DFT results

Compound  System  Theory  Remark  Result
gallium zinc oxide (amorphous, 2 Ga per 1 Zn)  O atom (bonded to 1 Ga and 2 Zn; 3.18 Å from the defect) at an O vacancy holding one H (charge +1; as H on metal; the missing O was bonded to 2 Ga and 1 Zn; nearest metals Ga at 1.6 Å, Zn at 1.9 Å, Ga at 2.1 Å, Zn at 3.4 Å and Zn at 3.7 Å)  LAK on r²SCAN geometries  such values missed their lab check; a learned potential made the glass  quadrupole coupling C_Q of ¹⁷O 3.13 MHz
indium zinc oxide (amorphous, 5 In per 1 Zn)  O atom (neighbours In at 2.10 Å (which has 5 O), Zn at 2.10 Å (4 O), In at 2.11 Å (6 O), In at 2.40 Å (6 O); 3.01 Å from the defect) at an O vacancy holding one H (charge +1; as H on metal; the missing O was bonded to 4 In; nearest metals In at 2.0 Å, In at 2.4 Å, In at 2.5 Å, In at 2.7 Å and Zn at 3.1 Å)  LAK on r²SCAN geometries  such values missed their lab check; a learned potential made the glass  quadrupole coupling C_Q of ¹⁷O 4.69 MHz; field-gradient asymmetry η 0.14
indium gallium oxide (amorphous, 2 In per 1 Ga)  O atom (bonded to 2 In and 1 Ga; 3.39 Å from the defect) at interstitial H (charge -1; as a hydroxyl; nearest metals Ga at 2.4 Å, In at 2.6 Å, Ga at 2.8 Å, In at 3.0 Å and In at 3.1 Å)  HSE06 on r²SCAN geometries  such values missed their lab check; a learned potential made the glass; metals trap two of the electrons, and in HSE06 such forms are almost never as stable as charge +1  quadrupole coupling C_Q of ¹⁷O 6.06 MHz
indium gallium oxide (amorphous, 1 In per 5 Ga)  O atom (bonded to 3 Ga; to 1 In and 3 Ga without the defect; 2.37 Å from the defect) at an O vacancy (charge +2; the missing O was bonded to 1 In and 2 Ga; nearest metals Ga at 1.7 Å, Ga at 2.3 Å, In at 2.5 Å, Ga at 3.0 Å and Ga at 3.2 Å)  LAK on r²SCAN geometries  such values missed their lab check; a learned potential made the glass  quadrupole coupling C_Q of ¹⁷O 5.40 MHz
amorphous oxide with a metal composition of In:Ga:Zn = 3:1:1  O atom (bonded to 2 In and 1 Ga at 1.87 to 2.16 Å) (the lower in coupling of 2 such), melt-quench model no. 6, without defects  r2SCAN  such values missed their lab check; a learned potential made the glass  quadrupole coupling C_Q of ¹⁷O 2.63 MHz; field-gradient asymmetry η 0.56
gallium zinc oxide (amorphous, 5 Ga per 1 Zn)  O atom (bonded to 3 Ga at 1.83 to 1.93 Å) (the higher in coupling of 2 such), melt-quench model no. 8, without defects  r2SCAN  such values missed their lab check; a learned potential made the glass  quadrupole coupling C_Q of ¹⁷O 5.60 MHz; field-gradient asymmetry η 0.26
amorphous In-Ga-Zn oxide (In:Ga:Zn = 2:3:1)  O atom (bonded to 1 In and 2 Ga; 2.86 Å from the defect) at interstitial H (charge -1; as a hydroxyl; nearest metals Ga at 2.5 Å, In at 2.6 Å, In at 2.7 Å, In at 3.0 Å and In at 3.2 Å)  HSE06 on r²SCAN geometries  such values missed their lab check; a learned potential made the glass; it may ionize in a larger cell; metals trap two of the electrons, and in HSE06 such forms are almost never as stable as charge +1  quadrupole coupling C_Q of ¹⁷O 5.53 MHz
amorphous oxide with a metal composition of In:Ga:Zn = 1:4:1  O atom (bonded to 2 In and 1 Ga; 3.48 Å from the defect) at an O vacancy (charge 0; the missing O was bonded to 2 Ga and 1 Zn; nearest metals Ga at 1.5 Å, Ga at 1.6 Å, Zn at 2.2 Å, Zn at 3.6 Å and Zn at 3.6 Å)  LAK on r²SCAN geometries  such values missed their lab check; a learned potential made the glass  quadrupole coupling C_Q of ¹⁷O 5.00 MHz
amorphous oxide with a metal composition of In:Ga:Zn = 3:2:1  O atom (bonded to 2 In and 2 Zn at 1.88 to 2.48 Å), melt-quench model no. 5, without defects  r2SCAN  such values missed their lab check; a learned potential made the glass; the sign means little, as η is near 1  quadrupole coupling C_Q of ¹⁷O -1.49 MHz; field-gradient asymmetry η 0.97
amorphous oxide with a metal composition of In:Ga:Zn = 2:1:3  O atom (bonded to 1 In and 2 Zn; to 2 In and 2 Zn without the defect; 2.28 Å from the defect) at an O vacancy holding two H (charge +2; as one H on metal and a hydroxyl; the missing O was bonded to 1 Ga and 3 Zn; nearest metals Zn at 1.9 Å, Zn at 2.0 Å, Zn at 2.3 Å, Ga at 3.1 Å and Zn at 3.4 Å)  r2SCAN  such values missed their lab check; a learned potential made the glass  quadrupole coupling C_Q of ¹⁷O 3.58 MHz; field-gradient asymmetry η 0.27
indium zinc oxide (amorphous, 2 In per 1 Zn)  O atom (bonded to 2 In and 2 Zn at 1.95 to 2.44 Å), melt-quench model no. 8, without defects  r2SCAN  such values missed their lab check; a learned potential made the glass  quadrupole coupling C_Q of ¹⁷O 1.94 MHz; field-gradient asymmetry η 0.35
gallium zinc oxide (amorphous, 1 Ga per 1 Zn)  O atom (bonded to 2 Ga and 1 Zn; 3.91 Å from the defect) at an O vacancy (charge +2; the missing O was bonded to 2 Ga and 2 Zn; nearest metals Ga at 1.9 Å, Zn at 2.2 Å, Zn at 2.3 Å, Ga at 3.3 Å and Zn at 3.6 Å)  HSE06 on r²SCAN geometries  such values missed their lab check; a learned potential made the glass; includes a lasting rearrangement of the glass  quadrupole coupling C_Q of ¹⁷O 5.61 MHz
low-density a-InGaZnO4 model with ρ = 5.24 g·cm⁻³  O atom (bonded to 3 Ga and 1 Zn; to 2 Ga and 1 Zn without the defect; 2.71 Å from the defect) at an O vacancy with one H 2.6 Å away (charge -1; as H on metal; the missing O was bonded to 2 In and 2 Zn; the metals nearest to the vacant site are In at 1.6 Å, In at 2.0 Å, Zn at 2.2 Å, Zn at 2.3 Å and Ga at 3.4 Å)  HSE06 on r²SCAN geometries  such values missed their lab check; a learned potential made the glass; metals trap two of the electrons, and in HSE06 such forms are almost never as stable as charge +1  quadrupole coupling C_Q of ¹⁷O 3.48 MHz
indium zinc oxide (amorphous, 1 In per 2 Zn)  O atom (bonded to 3 In and 1 Zn; 3.22 Å from the defect) at an O vacancy with two H 4.3 Å away (charge 0; as two H on metals; the missing O was bonded to 4 In; the metals nearest to the vacant site are In at 2.2 Å, In at 2.7 Å, In at 2.7 Å, In at 2.9 Å and Zn at 3.0 Å)  LAK on r²SCAN geometries  such values missed their lab check; a learned potential made the glass; includes a lasting rearrangement of the glass  quadrupole coupling C_Q of ¹⁷O 2.04 MHz
indium gallium oxide (amorphous, 1 In per 2 Ga)  O atom (bonded to 3 Ga; 3.93 Å from the defect) at an O vacancy (charge 0; the missing O was bonded to 1 In and 2 Ga; nearest metals Ga at 1.5 Å, In at 1.9 Å, Ga at 2.4 Å, In at 3.2 Å and Ga at 3.6 Å)  LAK on r²SCAN geometries  such values missed their lab check; a learned potential made the glass  quadrupole coupling C_Q of ¹⁷O 5.31 MHz
amorphous oxide with a metal composition of In:Ga:Zn = 1:2:1  O atom (bonded to 1 In, 2 Ga and 1 Zn; 3.41 Å from the defect) at an O vacancy (charge 0; the missing O was bonded to 1 In and 2 Ga; nearest metals Ga at 1.6 Å, In at 1.9 Å, Ga at 2.4 Å, Zn at 2.8 Å and In at 3.6 Å)  r2SCAN  such values missed their lab check; a learned potential made the glass  quadrupole coupling C_Q of ¹⁷O -2.76 MHz; field-gradient asymmetry η 0.30
indium gallium oxide (amorphous, 1 In per 1 Ga)  O atom (bonded to 2 In and 1 Ga at 1.82 to 2.10 Å), melt-quench model no. 8, without defects  r2SCAN  such values missed their lab check; a learned potential made the glass  quadrupole coupling C_Q of ¹⁷O 4.65 MHz; field-gradient asymmetry η 0.38
amorphous Ga-Zn oxide (Ga:Zn = 1:5)  O atom (bonded to 1 Ga and 3 Zn; to 3 Zn without the defect; 3.88 Å from the defect) at interstitial H (charge -1; as a hydroxyl; nearest metals Zn at 2.3 Å, Zn at 2.4 Å, Zn at 2.5 Å, Ga at 2.5 Å and Zn at 2.7 Å)  r2SCAN  such values missed their lab check; a learned potential made the glass; metals trap two of the electrons, and in HSE06 such forms are almost never as stable as charge +1; includes a lasting rearrangement of the glass  quadrupole coupling C_Q of ¹⁷O -2.03 MHz; field-gradient asymmetry η 0.41
amorphous oxide with a metal composition of In:Ga:Zn = 1:3:6  O atom (bonded to 1 Ga and 3 Zn at 1.83 to 2.41 Å), melt-quench model no. 6, without defects  r2SCAN  such values missed their lab check; a learned potential made the glass  quadrupole coupling C_Q of ¹⁷O 2.87 MHz; field-gradient asymmetry η 0.74